Calculations on I4/mmm BaO2(001) on P63mc GaN(11-20) with r²SCAN+rVV10 yield a work of separation of 1.40 J/m², a shortest distance across of 2.08 Å and an interface dipole of -2.37 eV. Calculations on AlN (10-10) deposited on BaAl2O4 (10-10), fit 2 with r²SCAN+rVV10 yield a work of separation of 3.35 J/m², a shortest distance across of 1.82 Å and an interface dipole of 1.52 eV. With r²SCAN+rVV10, we obtain for Rb2HgO2 (001) deposited on NaBr (100) a work of separation of 0.272 J/m², a shortest distance across of 3.29 Å and an interface dipole of -1.66 eV. Calculations on I-42d CuGaSe2(101) on P-3m1 Ho2O2Se(0001), fit 2 with r²SCAN+rVV10 yield a work of separation of 0.501 J/m², a shortest distance across of 1.94 Å and an interface dipole of 0.773 eV.